[ωB97M-V/SMD//B3LYP-D4 with 12 explicit outer waters] the aqueous equilibrium [As(C2H4NO2)(OH)5]⁻ + C2H5NO2 ⇌ [AsO(C2H4NO2)2(OH)2]⁻ + 2 H2O, ligand, in any protonation state: glycinate (remark: not checked against measurements, and ωB97M-V/SMD's mean absolute error on binding constants is 2.5 log units): log K at 25 °C = -7.7, standard Gibbs free energy of reaction at 25 °C = 43.8 kJ/mol
[r2SCAN meta-GGA] RuTi in Pm3̄m, vacancy-assisted Cd migration, on Ru's site, paired with a vacancy of Ru (remark: not checked against measurements): solute–vacancy binding energy (positive = attractive) = 0.11 eV
[r2SCAN+rVV10] otherwise bare AlN(101̄0), reaction Al(CH3)3(g) + NH2* → NH(Al(CH3)2)* + CH4(g) (exchange with a surface group; the two bonds swap partners) at a surface Al atom, a neighbouring N bears H, 1.23 nm² cell (remark: not checked against measurements): adsorption energy before reaction (negative if bound) = -2.38 eV, reaction energy from separated reactants to separated products = -2.56 eV, reaction energy from separated reactants to adsorbed products, before desorption = -2.88 eV, ΔE_des of the gaseous product = 0.32 eV
[DFT (PBEsol)] single Y atom adsorbed on monolayer WS₂ (remark: the same calculation in r2SCAN+rVV10 missed its lab check on barriers; assumes that the spin changes freely along the path): adatom migration barrier for hopping in the most favorable direction = 0.558 eV
[RPBE] Ni diffusion along the (101̄2)[12̄10] symmetric tilt grain boundary in hcp Ru (remark: the same calculation in r2SCAN missed its lab check): segregation energy, E_seg, with respect to the most stable bulk site in Ru (negative for attraction) = -0.48 eV
[RPBE] Ta at the Σ3 STGB (boundary plane (111), tilt axis [11̄0]) in bcc W, 1.44 solute atoms per nm² (remark: the same calculation in r2SCAN missed its lab check): ΔE_seg of the lowest-energy segregation site vs. the most stable bulk W site (negative = favourable) = -0.19 eV
[r2SCAN meta-GGA] In-Ga-Zn oxide (amorphous, 3:2:1 metal atomic ratio), O atom (bonded to 2 In and 1 Ga; 2.77 Å from the defect) at interstitial H (charge -1; as a hydroxyl; nearest metals Ga at 2.3 Å, Ga at 2.6 Å, Zn at 2.6 Å, Ga at 2.7 Å and In at 2.9 Å) (remark: such values missed their lab check; a learned potential made the glass; it may ionize in a larger cell; metals trap two of the electrons, and in HSE06 such forms are almost never as stable as charge +1): oxygen-17 quadrupolar coupling C_Q = 4.83 MHz, EFG asymmetry parameter η = 0.38
[r2SCAN with semicore states] amorphous Ga-Zn-O with Ga:Zn = 1:5, O atom (bonded to 1 Ga and 3 Zn at 1.84 to 2.09 Å), defect-free, quenched sample 6 (remark: such values missed their lab check; a learned potential made the glass; the sign means little, as η is near 1): oxygen-17 quadrupolar coupling C_Q = 3.12 MHz
[r2SCAN+rVV10//rev-vdW-DF2] Al(CH₃)₃* → Al(CH₃)₂* + CH₃* on Mo(321) precovered with 5.4 Al atoms/nm², 1.11 nm² cell (remark: the same calculation in rev-vdW-DF2 missed its lab check on clean surfaces' barriers; an adsorbed state may be short-lived; it may split as it lands; the barrier may be too low, as DFT didn't follow the whole path): E_TS − E_IS, with the adsorbed reactant as initial state = 0.02 eV
[r2SCAN meta-GGA] amorphous In-Zn-O with In:Zn = 5:1, O atom (bonded to 4 In; 3.97 Å from the defect) at interstitial H (charge -1; as a hydroxyl; nearest metals Zn at 2.5 Å, In at 2.7 Å, In at 2.9 Å, In at 2.9 Å and In at 3.1 Å) (remark: not checked against measurements; a learned potential made the glass; it may ionize in a larger cell; metals trap two of the electrons, and in HSE06 such forms are almost never as stable as charge +1; includes a lasting rearrangement of the glass; without the cell's charged background, about 0.2 eV higher per unit of positive charge; with the core hole its sign may differ): O 1s XPS binding energy shift (initial-state approximation) referenced to the mean of all O sites in the defect-free film = 0.04 eV, initial-state ΔBE(O 1s) vs. the same atom without the defect = 0.20 eV
[r2SCAN meta-GGA] In-Ga-Zn oxide (amorphous, 1:3:6 metal atomic ratio), metal atom (of those within 4 Å) whose 1s level changes most at interstitial H (charge +1) (remark: such values missed their lab check; a learned potential made the glass; some sites include a lasting rearrangement of the glass): mean absolute ⁷¹Ga NQCC (C_Q) across 6 sites where that atom is Ga = 16.9 MHz, smallest magnitude of the ⁷¹Ga quadrupole coupling constant C_Q over 6 sites where the metal is Ga = 9.7 MHz, greatest absolute value of e²qQ/h (C_Q) for ⁷¹Ga among 6 such sites occupied by gallium = 29.7 MHz, 1σ spread of the ⁷¹Ga NQCC (C_Q, absolute value) across 6 Ga-occupied sites = 7.4 MHz
[rev-vdW-DF2//r2SCAN+rVV10] bare GaN(10-10), reaction ZnEt2 → ZnEt* + Et* (dissociative adsorption), 0.99 nm² cell (remark: not checked against measurements; crowded by its periodic images): reactant adsorption energy (negative if bound) = -1.24 eV
[optB88-vdW//rev-vdW-DF2] the reaction SiI* → I* + Si* on Si/Ti-terminated C54-TiSi2(131) (axes a < b < c) (remark: the same calculation in rev-vdW-DF2 missed its lab check; no saddle was found on the path): top of the proposed energy profile, referenced to the adsorbed reactant = 0.00 eV
[LAK on r2SCAN geometries] amorphous In-Ga-Zn oxide (In:Ga:Zn = 2:3:1), Ga atom (bonded to 4 O at 1.87 to 1.89 Å), defect-free, quenched sample 3 (remark: such values missed their lab check; a learned potential made the glass): ⁷¹Ga quadrupole coupling C_Q (eQV_zz/h) = 13.4 MHz
[HSE06 on r2SCAN geometries] amorphous Ga-Zn-O with Ga:Zn = 2:1, Ga atom (bonded to 4 O; to 5 O without the defect; 3.49 Å from the defect) at an O vacancy (charge +2; the missing O was bonded to 2 Ga and 1 Zn; nearest metals Zn at 1.8 Å, Ga at 2.1 Å, Ga at 2.6 Å, Zn at 3.0 Å and Ga at 3.3 Å) (remark: such values missed their lab check; a learned potential made the glass; the sign means little, as η is near 1): ⁷¹Ga quadrupole coupling C_Q (eQV_zz/h) = -16.9 MHz
[DFT (PBEsol)] AlAs in F-43m, in shear on (001) along [100], other stresses relaxed: shear stress based on instantaneous area at a shear strain γ of 21% = 9.82 GPa, shear stress based on instantaneous area at a shear strain γ of 24.5% = 10.5 GPa, shear stress based on instantaneous area at a shear strain γ of 28% = 10.9 GPa, shear stress based on instantaneous area at a shear strain γ of 31.5% = 10.6 GPa
[a mean-field microkinetic model on optB88-vdW//rev-vdW-DF2 (worse than guessing on published processes)] thermal atomic layer deposition of rhodium on Rh(100) from Rh(hfac)(CO)₂ followed by O₂ and then H₂, doses: 10 Pa for 2 s then 100 Pa for 10 s then 100 Pa for 10 s, with 5 s purges, hfac: hexafluoroacetylacetonate (remark: this model missed its lab check; the model has no sink for the precursor's carbon, so any that stays limits growth; saturation is unsure, as dense layers rebuild the surface; self-limited growth; the cycles swing, perhaps falsely, and their mean is taken): net Rh atom uptake per ALD cycle at 200 °C = 1.8 atoms/nm²
[r2SCAN meta-GGA] NbSi₂ in P6₂22, Taᵢ diffusion: local magnetic moment on Ta in the transition state = 0 Bohr magnetons, defect relaxation volume in the saddle-point configuration = 24.2 Å³, closest Ta-Si contact in the saddle-point configuration = 2.40 Å, closest Ta-Nb contact in the saddle-point configuration = 2.56 Å
[rev-vdW-DF2] AlH3(N(CH3)3) adsorbed on Al-terminated Al3Ti(110) precovered with 7.1 Br per nm², 1.4 nm² cell (remark: the surface itself rearranges; an adsorbed state may be short-lived; the layer has a lower arrangement that the search missed; the search may have missed a lower arrangement of the layer; may include a further rebuilding of the surface): net atoms-in-molecules (AIM) charge of the adsorbate = 0.03 e, adsorbate-induced work function change = -1.11 eV, wavenumber of the stiffest harmonic adsorbate mode = 3058 cm^-1
[rev-vdW-DF2] pristine Cu(100), ordered monolayer of the alcohol C18H38O (R-OH → RO* + ½ H2, R = octadecyl) (remark: not checked against measurements; a small difference, which magnifies errors): grafting energy per additional molecule between grafting densities of 3.94 and 4.51 nm⁻² (negative = favourable) = -2.1 eV, grafting energy per additional molecule between grafting densities of 4.51 and 5.26 nm⁻² (negative = favourable) = -1.7 eV
[r2SCAN meta-GGA] N replacing O in amorphous HfO₂ between ruthenium (0001) electrodes, 4.9 Å from the electrode's outer plane at interface 1, in the amorphous HfO2, at a site bonded to 3 Hf, 10.5×10¹³ per cm² (remark: one site in one model; includes a wider rearrangement of the stack; not checked against measurements): E_f at the electrode's E_F (N₂ and O₂ molecule references) = 3.76 eV
[HSE06 hybrid DFT] ordered AlSb₀.₁₂₅As₀.₈₇₅ in F4̄3m, Bi replacing Sb, an ordered alloy: sole stable charge state = 0.00 e
[r2SCAN+rVV10] bilayer of GaSe-type Ga2SeTe (Se-Ga-Ga-Te from the bottom) on SnSe2 with its upper layer shifted 5/12 of the cell's long diagonal from AbC CbbC stacking, sites lettered from the bottom, anions in capitals, strained to a common lattice, AbC AccA is at 1/3 (remark: not checked against measurements): energy relative to AbC AccA stacking = 9.33 meV per unit cell, distance from the top atomic plane of the lower layer to the bottom atomic plane of the upper layer = 3.267 Å, potential step ΔV (upper minus lower vacuum) = 423.6 mV
[B3LYP-D4/C-PCM] INT3 species formed when aqueous H₃PO₄ cleaves the Si-N bond of the silicon nitride cluster model Si(NHSiH₃)(NH₂)₂-NH₂, 3 further explicit waters, etchant at 1 mol/L, associative path; at this point: adduct: length of the Si–N bond to the leaving group = 1.758 Å, angle between the newly bound group and the leaving group at the reaction center = 117 deg
[HSE06 hybrid DFT] bixbyite In₂O₃, pair made of C replacing O and Ga replacing In, in its lowest form at each charge (remark: an unsure charge correction; not checked against measurements): pressure coefficient of the (+4/+3) transition level relative to the valence band maximum = -11 meV/GPa, pressure coefficient of E_C − ε(+4/+3) = 48 meV/GPa
[r2SCAN+rVV10] one Hf atom on a free-standing trigonal-prismatic (1H) MoTe₂ monolayer lacking one Te atom in the upper face and the Te atom directly beneath it, where it lands: Bader charge on the Hf atom = 1.12 e, m_Hirshfeld(Hf) = 0.00 Bohr magnetons, total magnetic moment = 0.0 Bohr magnetons, nearest-neighbour Hf–Mo distance = 2.62 Å
[RPBE//rev-vdW-DF2] reaction SiH2I2* → SiHI2* + H* on Si-terminated CoSi2(111) precovered with 2.7 Me-amd per nm², 1.49 nm² cell, Me-amd: N,N'-dimethylacetamidinate (remark: the layer has a lower arrangement that the search missed; the barrier may be too low, as DFT didn't follow the whole path): saddle-point energy with respect to the gaseous reactant = 1.53 eV
[r2SCAN on HSE06 geometries] α-Al₂O₃, pair made of Ca replacing Al and Si replacing Al, charge +2, spin 1, about C1 symmetry, nucleus: O with 3 Al at 1.86 to 1.93 Å and 1 Ca at 2.14 Å, 2.15 Å from the atom with the most spin (remark: in a test radical the isotropic part was over 25% off the all-electron value): isotropic ¹⁷O hyperfine constant A_iso = -38.2 MHz, ¹⁷O anisotropic HFCC A_aniso (A∥ = A_iso + 2A_aniso) = -30.6 MHz
[HSE06 hybrid DFT] β-Ga2O3 in C2/m, Fe on Ga's site next to interstitial Li, charge +1, spin 5/2, on the Ga site with 6 O at a mean 2.00 Å, about C1 symmetry, nucleus: O with 3 Ga at 1.86 to 2.11 Å and 1 Fe at 2.05 Å, 2.05 Å from the atom with the most spin: p-orbital spin population in the atom's PAW sphere = 0.070 electrons
[r2SCAN meta-GGA] diffusion of the pair of substitutional Sn and a vacancy on Si sites along the (110) twin boundary in MnP-type NiSi (remark: not checked against measurements): migration barrier E_m, [001] direction = 2.11 eV, migration barrier E_m, [11̄0] direction = 2.11 eV, lowest-direction migration energy relative to bulk = 0.64 eV, migration barrier in the easiest direction minus the bulk's, plus the segregation energy = -0.44 eV
[DD-PBE0 on HSE06 geometries] monoclinic ZrO2 in P21/c, La on Zr's site next to Y on Zr's site, charge -1, spin 1/2, about C1 symmetry, nucleus: Zr with 7 O at 2.05 to 2.25 Å, 3.07 Å from the atom with the most spin (remark: this charge is never the stable one): C_Q(⁹¹Zr) = -18.2 MHz, spin-up minus spin-down electron count in the atom's Voronoi cell = -0.005 electrons
[HSE06//r2SCAN+rVV10] initially bare GaAs(110) surface at HCl coverage of 2.2 nm⁻², 1.35 nm² cell (remark: r2SCAN+rVV10 missed its lab check on level shifts): vacuum potential energy step change from the unmodified surface, relative to the deep-slab potential = 0.67 eV